Calculated properties

With LAK with a full core hole on r²SCAN geometries, we obtain for an O atom (neighbours Ga at 1.98 Å (which has 6 O), In at 2.12 Å (5 O), In at 2.12 Å (5 O), Ga at 2.34 Å (5 O)) in amorphous oxide of In and Ga in the atomic ratio 1:2 (quenched, defect-free, sample ID 2, 1 eV broadening applied, energy calibrant: measured ZnO peak) (remark: such values missed their lab check; a learned potential made the glass) an onset of the O K-edge absorption (where the cross-section reaches 0.25 Mb) of 531.21 eV, a centroid of the O K-edge absorption (over 528 to 548 eV) of 538.68 eV, a peak energy of the O K-edge absorption (1st of 3 peaks) of 532.2 eV, a peak energy of the O K-edge absorption (2nd of 3 peaks) of 534.8 eV and a peak energy of the O K-edge absorption (3rd of 3 peaks) of 539.7 eV.

Calculations on the reaction Mo(cyclo[CCHCHCHCHCH])* → Mo* + cyclo[CCHCHCHCHCH]* on Mo/Si-terminated tetragonal MoSi2(110) with optB88-vdW//rev-vdW-DF2 (remark: this method puts whole depositions too far uphill) yield a reaction energy (each species adsorbed separately) of 1.34 eV.

Calculations on a short-circuited Mo(110)/wurtzite Al0.67Sc0.33N(0001)/Mo(110) capacitor (8 cation planes thick, ordered alloy with zigzag chains of the rarer cation, bcc Mo strained to fit the film, abrupt single-domain model, polarized from bottom to top, with one N vacancy in the layer of cation plane 4 from the bottom, one per 83 Å², neutral cell) with PBEsol on r²SCAN+rVV10 geometries (remark: not checked against measurements) yield a vacancy formation energy (relative to N2 at 0 K, uncorrected) of 4.29 eV.

With r²SCAN+rVV10, we obtain for the etch step H(g) → H (on its neighbour O), with none of the surface's bonds parted, though O-Si is stretched to 2.3 Å (the first reaction of H• near the Si-O back bond of (*O)2(*S)SiF; S in place of one of the site's O neighbours) on hydroxylated (101) surface of α-cristobalite SiO2 with 4.9 single silanol groups nm⁻² (surface unit cell of 1.63 nm²) (remark: not checked against measurements) an adsorption energy before reaction (negative if bound) of -0.08 eV and a reaction energy (from the separated reactants to the product) of 0.72 eV.

Calculations on a (101) superlattice of rutile TiO2 and ZrO2 (2 and 2 cation planes in turn, stress-free, space group P21/c, the ideal rutile cell's axes, single domain at 0 K and fixed strain) with r²SCAN+rVV10 with PBEsol's Born charges and ε∞ (remark: this method missed its lab check; undoped rutile TiO2 comes out much too soft) yield a mean static permittivity of 70.8, a static permittivity normal to the layers of 60.2, a static permittivity along a of 49.6, a static permittivity along b of 99.4 and a static permittivity along c of 63.3.

Calculations on TS-1 of the aqueous oxidation of the Ge–Si bond of Ge(SiH3)3–SiH3 (cluster representing SiGe) by ClO⁻ (3 further explicit waters, etchant at 1 mol/L, multistep oxidation; at this point: Si-O forms) with ωB97M-V/SMD//B3LYP-D4 yield a Ge-Si Wiberg bond order (bond to the leaving group) of 0.92, an intrinsic atomic orbital charge on the central Ge of -0.31 e and an intrinsic atomic orbital charge on the leaving Si of 0.54 e.

Calculations on an O atom (neighbours Ga at 1.83 Å (which has 4 O), Ga at 1.85 Å (4 O), Zn at 1.98 Å (4 O)) in amorphous oxide of Ga and Zn in the atomic ratio 2:1 (melt-quench model no. 6, without defects) with HSE06 ΔSCF on r²SCAN geometries (remark: not checked against measurements; a learned potential made the glass) yield a core-level O 1s binding-energy shift (relative to its element's mean in the defect-free film) of 0.08 eV.

With HISS, we obtain for Se on O's site in monoclinic ZrO2 (space group P21/c) (on the O site with 4 Zr neighbours at a mean 2.21 Å, net spin 1 μB at charge +5 and 0 μB at charge +4) (remark: it has rearranged away from the named sites; one charge is never the lowest (negative U); an unsure charge correction; the host itself traps this carrier about as well; this method missed its lab check) a transition level above valence band (+5/+4) of 0.63 eV and a transition level below conduction band (+5/+4) of 5.51 eV.

With LAK on r²SCAN geometries, we obtain for an O atom (bonded to 1 In and 2 Ga; 2.69 Å from the defect) at an O vacancy with one H 3.0 Å away (charge -1; as H on metal; the missing O was bonded to 3 Ga; the metals nearest to the vacant site are Ga at 1.4 Å, Ga at 1.7 Å, Ga at 2.2 Å, Ga at 3.5 Å and Ga at 3.5 Å) in amorphous oxide of In and Ga in the atomic ratio 1:5 (remark: such values missed their lab check; a learned potential made the glass; metals trap two of the electrons, and in HSE06 such forms are almost never as stable as charge +1; includes a lasting rearrangement of the glass) a quadrupole coupling C_Q of ¹⁷O of 5.56 MHz.

Calculations on the band of the Ga-O stretch of OH bonded to Ga (2 modes per cell) at the reacting site after the step O-GaMe2* + H2O → O-GaMe(OH)* + CH4 (earlier: GaMe3 binds at O-H and loses Me as CH4) on amorphous InGaZnO4 with 6.9 OH/nm² (1.2 nm² supercell) with r²SCAN+rVV10 (remark: such values missed their lab check in r2SCAN+rVV10; one small patch, and a learned potential made the glass; the product may have lower forms) yield a harmonic wavenumber (intensity-weighted mean) of 628 cm-1 and a harmonic wavenumber with D in place of H of 606 cm-1.

Calculations on interstitial C near the interface of amorphous HfO2 on amorphous InGaZn4O7 (1.7 Å into the amorphous InGaZn4O7 from interface 2, bonded to 3 O at charge +4, bonded to 2 O + 1 Zn at charge +2) with HSE06 (remark: one site in one model) yield a net spin moment (charge state +4) of 0.00 μB, a length of the C atom's shortest bond, to O (charge state +4) of 1.263 Å and an intrinsic atomic orbital (IAO) charge of the C atom (charge state +4) of 0.74 e.

Calculations on the ligand transfer Cl* + SiI(CH3)3 → I* + SiCl(CH3)3, which hands I to a top Ni atom (originally bonded to 5 Cl) on NiCl2 surface with (10-14) orientation (surface unit cell of 1.44 nm²) with r²SCAN+rVV10 (remark: this method missed its lab check on barriers) yield an activation barrier (from the adsorbed state) of 1.07 eV, a transition-state energy (relative to the separated reactants) of 0.30 eV and a reverse barrier (from the adsorbed products) of 0.48 eV.

With r2SCAN, we obtain for an O atom (bonded to 1 In, 2 Ga and 1 Zn; to 2 In and 2 Zn without the defect; 2.87 Å from the defect) at interstitial H (charge -1; as H on metal; nearest metals Zn at 1.7 Å, Zn at 2.0 Å, In at 2.4 Å, In at 2.8 Å and Ga at 3.6 Å) in amorphous 2:3:1 indium-gallium-zinc oxide (remark: not checked against measurements; a learned potential made the glass; usually not the lowest form at this charge; includes a lasting rearrangement of the glass; without the cell's charged background, about 0.2 eV higher per unit of positive charge; with the core hole its sign may differ) an initial-state O 1s binding-energy shift (relative to its element's mean in the defect-free film) of 0.06 eV and an initial-state O 1s binding-energy shift (relative to the same atom without the defect) of 0.47 eV.

With rev-vdW-DF2//r²SCAN+rVV10, we obtain for the etch step HF(g) → F (on 1 Zn) + H (on 1 S), with the surface's Zn-S parted (HF splitting its H-F bond, starting over Zn and S) on bare cubic zinc-blende ZnS(110) (surface unit cell of 1.22 nm²) (remark: not checked against measurements) an adsorption energy before reaction (negative if bound) of -0.52 eV and an energy of the same dissociation (from the separated reactants to its lowest product found, which may be bonded otherwise than in the equation) of 0.17 eV.

With TASK, we obtain for interstitial H near the interface of amorphous La2O3 on amorphous SiO2 (1.6 Å into the amorphous La2O3 from interface 2, bonded to 1 La + 1 O at charge +1, bonded to 3 La at charge -1) (remark: one site in one model; shallow levels aren't counted) a stable charge with the Fermi level at the VBM of amorphous La2O3 of 1 e and a stable charge with the Fermi level at the CBM of amorphous La2O3 of -1 e.

With ωB97M-V//ωB97X-D3(BJ), we obtain for the gas-phase oxidative addition NbHCp2 + HI → NbH2Cp2I (remark: this method missed its lab check on transition metals' reaction enthalpies) a reaction enthalpy at 298 K of -173.0 kJ/mol, a Gibbs energy of reaction at 100 °C and 1 bar of -106.6 kJ/mol, a Gibbs energy of reaction at 200 °C and 1 bar of -88.5 kJ/mol, a Gibbs energy of reaction at 300 °C and 1 bar of -70.2 kJ/mol and a Gibbs energy of reaction at 400 °C and 1 bar of -51.9 kJ/mol.

Calculations on a single Sb adatom on monolayer WS2 with transition-state theory on rev-vdW-DF2 (remark: the same calculation in r2SCAN+rVV10 missed its lab check on barriers; a closer site of lower spin may have been missed; the prefactor is assumed, and may be tenfold off; only a scale, as the barrier is under 3 kT) yield a rate per path of hopping in the easiest direction (25 °C) of 3.1e+12 s⁻¹, a rate per path of hopping in the easiest direction (100 °C) of 4.4e+12 s⁻¹, a rate per path of hopping in the easiest direction (250 °C) of 7.3e+12 s⁻¹ and a rate per path of hopping in the easiest direction (400 °C) of 1e+13 s⁻¹.

With optB86b-vdW, we obtain for a bilayer of GaSe-type GaInSe2 (Se-Ga-In-Se from the bottom) on SnSe2 in AbC AbbA stacking (stacking listed bottom to top, anions in uppercase, layers strained to a common in-plane lattice constant) (remark: not checked against measurements) a valence band maximum relative to the vacuum above of -6.040 eV and a conduction band minimum relative to the vacuum above of -5.556 eV.

Calculations on a Zn atom (bonded to 4 O; to 5 O without the defect; 3.70 Å from the defect) at an O vacancy holding two H (charge +2; as one H on metal and a hydroxyl; the missing O was bonded to 4 In; nearest metals In at 2.1 Å, In at 2.3 Å, In at 2.3 Å, In at 2.7 Å and Zn at 3.7 Å) in amorphous oxide of In and Zn in the atomic ratio 2:1 with r2SCAN (remark: not checked against measurements; a learned potential made the glass; without the cell's charged background, about 0.2 eV higher per unit of positive charge; with the core hole its sign may differ) yield an initial-state Zn 1s binding-energy shift (relative to its element's mean in the defect-free film) of 0.18 eV and an initial-state Zn 1s binding-energy shift (relative to the same atom without the defect) of 0.17 eV.

Calculations on the Zn(OH)(H2O)2-SeH + H2O2 reaction in water (Zn–Se bond oxidation, cluster model of ZnSe) (alternative path (not the lowest found) via multi-step oxidation, 3 extra explicit waters, 1 M etchant) with LC-ωPBE-D3(BJ)/SMD//B3LYP-D4 (remark: this method missed its lab check; rough, as a constrained structure stands in for a saddle; the metal has fewer neighbors than in many solids, so may react far more easily than its film; the metal may hold too few waters; ωB97M-V's barriers on metals are below measured ones) yield a Gibbs energy barrier at 25 °C (largest rise from the reactants or any minimum reached first) of 139.9 kJ/mol.

Calculations on a SrTiO3-based perovskite alloy with 6 Ca on the Sr sublattice and 6 Hf on the Ti sublattice per 8 formula units (P1, one SQS, σij = 0, pseudocubic frame with a ≤ b ≤ c) with LDA (remark: not checked against measurements; the perovskite cell's tilts and polarity may come from its cation order; the cell is polar, so this may be a frozen ferroelectric's response; omits the quantum motion that keeps real SrTiO3 non-polar; includes local shifts around the defects) yield an ionic polarization from formal charges of 7.6 μC/cm².

Calculations on a Ga atom (neighbours O at 1.88, 1.93, 1.95, 1.95 and 1.98 Å; nearest metal Zn at 2.90 Å; 2.38 Å from the defect) at interstitial H (charge +1; as a hydroxyl; nearest metals Ga at 2.4 Å, In at 2.6 Å, Ga at 2.6 Å, In at 2.9 Å and In at 2.9 Å) in amorphous In-Ga-Zn oxide (In:Ga:Zn = 3:1:1) with r2SCAN (remark: not checked against measurements; a learned potential made the glass; without the cell's charged background, about 0.2 eV higher per unit of positive charge; with the core hole its sign may differ) yield an initial-state Ga 1s binding-energy shift (relative to its element's mean in the defect-free film) of 0.00 eV and an initial-state Ga 1s binding-energy shift (relative to the same atom without the defect) of 0.27 eV.

With r2SCAN, we obtain for interstitial Ni at the Ga core of the vacancy-type Frank partial dislocation in GaAs (space group F-43m, cubic) (b = 1/3⟨111⟩, line direction ⟨110⟩, stacking fault on (111), lowest-energy core structure found, one defect per 16.0 Å of dislocation line) a distance from Ni to its nearest atom (at the core, charge +1) of 2.35 Å, a Löwdin charge of Ni (at the core, charge +1) of 0.60 e, a Hirshfeld moment of Ni (at the core, charge +1) of 0.39 μB, a distance of its best site from the core's centre (charge +1) of 1.7 Å and an excess Voronoi volume of its best site in the clean core (charge +1) of 1.8 %.

With r2SCAN, we obtain for heavily beryllium-doped silicon (Fd-3m, 3.12% of sites substituted, 1.5×10²¹ cm⁻³) (periodic dopants in the neutral charge state, lattice vectors of the r2SCAN-relaxed undoped host, spin-orbit effects omitted) (remark: not checked against measurements) a Fermi level below the valence band edge (undoped host with as many holes in jellium) of 0.597 eV.

With LAK on r²SCAN geometries, we obtain for an O atom (bonded to 2 In and 1 Ga; 3.64 Å from the defect) at interstitial H (charge +1; as a hydroxyl; nearest metals Ga at 2.3 Å, In at 2.4 Å, Ga at 2.6 Å, In at 3.0 Å and In at 3.4 Å) in amorphous In-Ga oxide (In:Ga = 2:1) (remark: such values missed their lab check; a learned potential made the glass) a quadrupole coupling C_Q of ¹⁷O of 4.99 MHz.

With RPBE on r²SCAN geometries, we obtain for vacancy-mediated lanthanum diffusion in Ti2CN (space group I41/amd, tetragonal) (ordered-alloy cell, substitutional defect at Ti as a complex with a Ti monovacancy) (remark: the same calculation in r2SCAN missed its lab check; diffusion in real samples may be far faster) an activation energy of diffusion with equilibrium vacancies (against bulk Ti) of 8.69 eV.

Calculations on tantalum on the tin site paired with nitrogen on the oxygen site in rutile SnO2 (ground-state configuration in each charge state) with r2SCAN (remark: the pair may not be bound; the supercell may bias an open shell's anisotropy; not checked against measurements) yield a slope of the formation energy with tensile biaxial strain in the (001) plane (charge +1, Fermi level at the valence band top) of -41 meV/% and a slope of the formation energy with tensile strain under uniaxial stress along [100] (charge +1, Fermi level at the valence band top) of -8 meV/%.

With HSE06, we obtain for interstitial O near the a-HfO2/a-In2O3 interface (in amorphous In2O3, 1.0 Å from interface 1, coordinated by 1 Hf and 2 In in charge state +2 and by 2 Hf and 2 In in charge state -2) (remark: one site in one model; the glass itself may hold the carrier; the defect moves or rebonds away from this site; not converged with the cell's size; its depth differs with its charge; this method missed its lab check) a transition level above valence band of amorphous In2O3 (0/-2) of 1.72 eV, a transition level below conduction band of amorphous In2O3 (0/-2) of 0.31 eV, a transition level above valence band of amorphous HfO2 (0/-2) of 2.00 eV and a transition level below conduction band of amorphous HfO2 (0/-2) of 3.55 eV.

With harmonic transition-state theory on optB88-vdW//rev-vdW-DF2, we obtain for the dissociation of adsorbed SiH3N(CH3)2 into adsorbed SiH2N(CH3)2 and H on the Br-covered, Si-terminated TaSi2(10-12) surface (7.9 Br nm⁻²) (1.53 nm² surface supercell) (remark: the same calculation in rev-vdW-DF2 missed its lab check on clean surfaces' barriers; the surface itself rearranges; an adsorbed state may be short-lived; it may split as it lands; the layer has a lower arrangement that the search missed; the layer rearranges into a higher form than its reference, and a lower one may exist; may include a further rebuilding of the surface; may be too fast, as any rise to the separated fragments isn't counted) a log10 of the forward rate constant in s⁻¹ (200 °C) of -5.0, a log10 of the forward rate constant in s⁻¹ (300 °C) of -2.3 and a log10 of the forward rate constant in s⁻¹ (400 °C) of -0.4.

With HSE06, we obtain for Al on Si's site next to F on C's site in 4H-SiC (space group P63mc) (4H polytype, charge +1, spin 1/2, on the hexagonal site of Si and the quasi-cubic site of C, about Cs symmetry, nucleus: Si with 4 C at 1.88 to 1.92 Å, 2.91 Å from the atom with the most spin, mean of 2 alike) (remark: this charge is never the stable one; the isotropic part lacks core polarization) a principal ²⁹Si hyperfine value (smallest in size) of -17.9 MHz, a principal ²⁹Si hyperfine value (middle in size) of -18.2 MHz and a principal ²⁹Si hyperfine value (largest in size) of -20.6 MHz.

Calculations on the (32-51) twin boundary in hcp Zr with RPBE (remark: not checked against measurements; may depend on the cell's size) yield a work of separation of 2.54 J/m².

Calculations on the reaction Si2H6(g) → Si2H5* + H* (dissociative adsorption; Si2H5 goes to the Ge atom and H to the B atom) at the two atoms of one dimer (bare Ge and bare B) on clean Ge(001)-2×1 (2.56 nm² cell) with rev-vdW-DF2//r²SCAN+rVV10 (remark: not checked against measurements; one fragment hasn't reached its own site; other bonds change too) yield a reaction energy (from the separated reactants to the product) of -0.64 eV.